Computed values

high tridymite (silicon dioxide) / DFT-r2SCAN / hole effective mass in the ab plane: 2.1 m_0 / mh* along c: 2.0 m_0